DFT results

Formula  Space group  Case  Method  Remark  Result
monoclinic zirconia  -  Te_O, charge +2, on the O site with 3 Zr at 2.05 to 2.16 Å, atom: Zr with 6 O at 2.03 to 2.29 Å and 1 Te at 2.63 Å, 2.5 Å from the defect  r²SCAN ΔSCF  such values missed their lab check, which had only other elements; less sure, as charge may have moved towards the hole  Zr 3d binding energy shift with respect to the pristine bulk -0.28 eV; final-state relaxation contribution to the Zr 3d BE shift from the perfect-lattice value -0.38 eV
gallium nitride (GaN)  -  nearest-neighbor Ca_Ga–Fe_Ga pair, charge 0, spin 2, about Cs symmetry, nucleus: Ga with 4 N at 1.94 to 1.98 Å, 3.17 Å from the atom with the most spin  PBEsol on HSE06 geometries  -  ⁶⁹Ga nuclear quadrupole coupling eQV_zz/h 9.89 MHz; spin-up minus spin-down electron count in the atom's Voronoi cell 0.013 electrons
theta-alumina  C2/m  nearest-neighbor v_Al–Hᵢ pair, charge 0, spin 1, on the Al site with 4 O at a mean 1.77 Å, about C1 symmetry, nucleus: O with 3 Al at 1.80 to 1.94 Å, 4.78 Å from the atom with the most spin  HSE06  -  N_p↑ − N_p↓ in the atom's PAW sphere 0.393 electrons
a-Si₃N₄ with F and NH (rearranged structure)  -  one impact of a neutral 25 eV H atom, incident along the normal, on a line that passes 1.77 Å from H 0.7 Å above the top and 1.30 Å from N at the top, slab at 0 K  r²SCAN molecular dynamics  the total energy wasn't well conserved; one trajectory, not a mean; a learned potential made the glass  highest single-atom silicon recoil energy in the target 1.20 eV; highest single-atom nitrogen recoil energy in the target 1.15 eV; highest single-atom fluorine recoil energy in the target 0.05 eV; highest single-atom hydrogen recoil energy in the target 0.17 eV
reaction MoH2Cp2* → MoHCp2* + H* on Si-terminated tetragonal MoSi2(112) precovered with 7.3 H per nm²  -  1.65 nm² cell  harmonic transition-state theory on optB88-vdW//rev-vdW-DF2  the same calculation in rev-vdW-DF2 missed its lab check on clean surfaces' barriers; the surface itself rearranges; any barrier to entering the layer is left out; may be too fast, as any rise to the separated fragments isn't counted  log10 of the probability of reaction per impinging gas molecule at 300 °C, provided the layer does not block it 0.0
amorphous In-Ga-Zn oxide (In:Ga:Zn = 5:1:3)  -  O atom (bonded to 4 In; 2.69 Å from the defect) at an O vacancy holding one H (charge +1; as H on metal; the missing O was bonded to 4 In; nearest metals In at 2.0 Å, In at 2.0 Å, In at 2.3 Å, In at 3.6 Å and In at 3.6 Å)  r2SCAN  not checked against measurements; a learned potential made the glass; without the cell's charged background, about 0.2 eV higher per unit of positive charge; with the core hole its sign may differ  O 1s BE shift (initial state only) vs. mean O BE of the defect-free film 0.18 eV; initial-state O 1s core-level binding energy shift relative to the same atom in the defect-free structure 0.27 eV
RuTi  Pm3̄m  Mn diffusion via vacancies, on Ru's site, paired with a vacancy of Ru, rich limits set by the pure elements or spontaneous vacancies, ignoring other compounds  PBEsol on r²SCAN geometries  the same calculation in r2SCAN missed its lab check; an upper bound; diffusion in real samples may be far faster  activation energy of diffusion with equilibrium vacancies, Ru-rich 6.91 eV; activation energy of diffusion with equilibrium vacancies, Ti-rich 5.40 eV
a-SiO₂ with a free-OH surface coverage of 1.4 groups/nm²  -  etch step (*O)SiF3 + HF(g) → *OH + SiF4(g) (HF breaking the last Si-O back bond, with a neighbouring group of the surface as the proton's relay; once the site has reacted with 2 HF), at the Si that starts bonded to F at 1.56, F at 1.57, F at 1.58 and O at 1.59 Å, whose 1.59 Å bond breaks, 1.45 nm² cell  r²SCAN+rVV10  this method missed its lab check on barriers; a higher saddle may lie on the way; one patch of a glass that a learned potential made; one site of one small amorphous model; the saddle covers only a later part of the step; the surface is metastable, as it has a lower form  activation energy from the adsorbed state 1.76 eV; transition-state energy minus the sum of the isolated reactant energies 1.28 eV
monoclinic hafnium oxide  -  nearest-neighbor v_Hf–Hᵢ pair, net spin 0 μB at charge +1 and 1 μB at charge 0, in a metastable form at charge 0  HISS  a lower electronic state was found; one vibration describes it poorly; such values missed their lab check  Huang-Rhys parameter for charge state +1, from the relaxed geometry of charge state 0 39; effective vibrational energy ħΩ of the charge +1 state along the +1/0 configuration coordinate 70 meV; Huang-Rhys parameter for charge state 0, from the relaxed geometry of charge state +1 140; effective vibrational energy ħΩ of the charge 0 state along the +1/0 configuration coordinate 30 meV
CuAu-I ordered InGaAs2  P-4m2  Si on In's site next to interstitial H, In and Ga in alternate (001) planes (the real alloy is mostly random), charge 0  r2SCAN  such values missed their lab check; one k-point can split like atoms by about 0.3 eV  initial-state chemical shift of the As 3d binding energy with respect to the defect-free host, averaged over 3 atoms located 2.5 Å from the center of the defect 0.25 eV; initial-state ΔBE(As 3d) vs. defect-free crystal (single atom at r = 3.6 Å from defect center) 0.00 eV; arsenic 3d initial-state core-level shift (CLS) in binding energy with respect to the pristine crystal, for the one atom with the lower value among 2 inequivalent types 3.7 Å from the center of the defect -0.13 eV; mean As 3d BE shift vs. defect-free bulk in the initial-state approximation (2 atoms 3.7 Å from the defect centre, higher-valued of 2 groups at this distance) -0.02 eV
osmium (Os)  P6₃/mmc  La diffusion via vacancies, on Os's site, paired with a vacancy of Os  r2SCAN  this method missed its lab check on differences between solutes; may not be converged with the cell's size  diffusion activation energy at the equilibrium vacancy concentration 4.63 eV; extrinsic diffusion activation energy (fixed vacancy concentration) 1.36 eV
ZrO₂:Y,H (antipolar Pbca, Y = 6.25% of cations, H = 3.12% of anions)  -  stress-free, one quasi-random Zr30Y2O62H2 cell  PBEsol  not checked against measurements  total energy relative to the ferroelectric orthorhombic phase (Pca21) -7.7 meV per formula unit